Task: estimate the r2SCAN meta-GGA result for monoclinic Ru$_2$Rh (C2/m).
Answer: ΔH$_f$ 0.01 eV atom⁻¹

Q: What does r2SCAN meta-GGA give for tetragonal Hf$_4$ZnP (I422)?
A: The ΔH$_f$ is -0.67 eV atom⁻¹.

Task: estimate the r2SCAN meta-GGA result for tetragonal CrMnPd$_6$ (P4/mmm).
Answer: ΔH$_f$ -0.26 eV atom⁻¹

Q: What does r2SCAN meta-GGA give for LiEu2Fe2N3 (C2/c)?
A: The ΔH$_f$ is -0.79 eV atom⁻¹.